DFT results

a-InGaZnO4, Ga atom (bonded to 4 O; 3.40 Å from the defect) at interstitial H (charge -1; as H on metal; nearest metals In at 1.9 Å, In at 2.2 Å, Ga at 2.6 Å, Ga at 2.6 Å and Zn at 2.8 Å)
functional: LAK on r2SCAN geometries
remark: such values missed their lab check; a learned potential made the glass; usually not the lowest form at this charge; the sign means little, as η is near 1
quadrupole coupling C_Q of ⁷¹Ga: -20.4 MHz